First-principles data

Compound	Space group	experimental value	Functional	Result
IrRuNi2Cu4Al8	Immm	-	DFT (PBE)	density 6.975 g/cm3; mean nearest-neighbor separation 2.549 Å; unit-cell parameter a 5.921 Å; cell parameter along the b axis 8.412 Å; c lattice constant 8.420 Å; avg. distance from Ru to its 14 NNs 2.732 Å
HfSi2O6	C2	-	DFT (PBEsol)	density 3.927 g/cm3; mean nearest-neighbor separation 1.659 Å; unit-cell parameter a 9.838 Å; cell parameter along the b axis 4.911 Å; c lattice constant 5.791 Å; β angle of the conventional unit cell 92.22 °
Ti2NbVSi8	C222	-	DFT (PBE)	density 4.606 g/cm3; mean nearest-neighbor separation 2.519 Å; unit-cell parameter a 8.231 Å; cell parameter along the b axis 8.543 Å; c lattice constant 4.760 Å; avg. distance from V to its 10 NNs 2.640 Å
Sb3GaSe3STe2	Cm	-	r²SCAN+D3(BJ)	density 5.762 g/cm3; mean nearest-neighbor separation 2.669 Å; unit-cell parameter a 19.09 Å; cell parameter along the b axis 4.003 Å; c lattice constant 7.267 Å; β angle of the conventional unit cell 95.37 °
Co3Ru	Pm-3m	-	DFT (PBE)	density 10.09 g/cm3; mean nearest-neighbor separation 2.528 Å; unit-cell parameter a 3.576 Å; avg. distance from Co to its 12 NNs 2.528 Å; avg. distance from Ru to its 12 NNs 2.528 Å
AlGa3P3As	Amm2	-	DFT (PBEsol)	density 4.032 g/cm3; mean nearest-neighbor separation 2.367 Å; unit-cell parameter a 3.890 Å; cell parameter along the b axis 7.781 Å; c lattice constant 11.00 Å; avg. distance from Ga to its 4 NNs 2.382 Å
In5Ga3Al2As10	Pm	-	DFT (PBE)	density 4.954 g/cm3; mean nearest-neighbor separation 2.543 Å; unit-cell parameter a 7.319 Å; cell parameter along the b axis 4.218 Å; c lattice constant 17.40 Å; β angle of the conventional unit cell 98.17 °
In2Ga2AsP3	Fmm2	-	DFT (PBEsol)	density 4.788 g/cm3; mean nearest-neighbor separation 2.428 Å; unit-cell parameter a 8.039 Å; cell parameter along the b axis 8.067 Å; c lattice constant 11.49 Å; avg. distance from P to its 4 NNs 2.457 Å
SnCSi6	Pm	-	DFT (PBEsol)	density 3.306 g/cm3; mean nearest-neighbor separation 2.159 Å; unit-cell parameter a 6.180 Å; cell parameter along the b axis 3.749 Å; c lattice constant 6.487 Å; β angle of the conventional unit cell 90.18 °
luzonite-type In0.25Ga0.75N	-	-	DFT (PBE)	density 6.193 g/cm3; mean nearest-neighbor separation 2.006 Å; unit-cell parameter a 4.671 Å; avg. distance from Ga to its 4 NNs 1.988 Å; avg. distance from In to its 4 NNs 2.135 Å
BaSO3	Pnma	BaSO3 (P21/m): density 4.44 g/cm³	DFT (PBEsol)	density 4.480 g/cm3; mean nearest-neighbor separation 1.774 Å; unit-cell parameter a 8.253 Å; cell parameter along the b axis 5.555 Å; c lattice constant 7.030 Å; avg. distance from Ba to its 9 NNs 2.846 Å
Ga2Al2As3P	Fmm2	-	r2SCAN meta-GGA	density 4.201 g/cm3; mean nearest-neighbor separation 2.407 Å; unit-cell parameter a 7.952 Å; cell parameter along the b axis 7.952 Å; c lattice constant 11.23 Å; avg. distance from As to its 4 NNs 2.451 Å
PtAuMg6	P-6m2	-	DFT (PBE)	density 5.978 g/cm3; mean nearest-neighbor separation 2.892 Å; unit-cell parameter a 6.000 Å; c lattice constant 4.792 Å; avg. distance from Au to its 12 NNs 2.965 Å; avg. distance from Pt to its 12 NNs 2.954 Å
Ba2Sr2HfZr3O12	P-1	-	r2SCAN meta-GGA	density 6.338 g/cm3; mean nearest-neighbor separation 2.213 Å; unit-cell parameter a 5.878 Å; cell parameter along the b axis 5.881 Å; c lattice constant 8.292 Å; avg. distance from Hf to its 6 NNs 2.080 Å
Sc2Al3InN6	C2/m	-	r2SCAN meta-GGA	density 4.972 g/cm3; mean nearest-neighbor separation 2.153 Å; unit-cell parameter a 9.708 Å; cell parameter along the b axis 4.355 Å; c lattice constant 6.150 Å; β angle of the conventional unit cell 108.2 °
ordered Ti0.5Hf0.5O2	Pmn2_1	Ti0.5Hf0.5O2 (Pbcn): density 7.21 g/cm³	DFT (PBE)	density 4.230 g/cm3; mean nearest-neighbor separation 1.898 Å; unit-cell parameter a 3.919 Å; cell parameter along the b axis 6.249 Å; c lattice constant 9.309 Å; avg. distance from Hf to its 5 NNs 2.017 Å